DFT results

crystal & space group & method & ΔE$_f$ [eV/atom] \\
\hline
Li2ZnGaAlS5 & C2 & HSEsol & -1.22 \\
orthorhombic Au1 N1 Nb2 & Cmcm, No. 63 & GGA-PBEsol & -0.78 \\